Crystal & Case & Functional & Remark & Result \\
\hline
Co(0001) (clean surface) & full inhibitor layer of acetic acid (bound by AcOH → C2H3O2* + ½ H2), lateral cell area 1.47 nm², 6.8 molecules per square nanometre & r²SCAN+rVV10 & - & work function Φ 2.88 eV \\
OH adlayer on Si-terminated Mo$_{3}$Si(110) & surface cell area 1.35 nm² & rev-vdW-DF2 & the surface itself rearranges & work function Φ at 11.8 nm⁻² 3.90 eV; average Bader charge per adsorbate at a coverage of 11.8 nm⁻² -0.78 e; work function Φ at 14.8 nm⁻² 3.74 eV; average Bader charge per adsorbate at a coverage of 14.8 nm⁻² -0.78 e; work function Φ at 20.7 nm⁻² 3.28 eV; average Bader charge per adsorbate at a coverage of 20.7 nm⁻² -0.78 e \\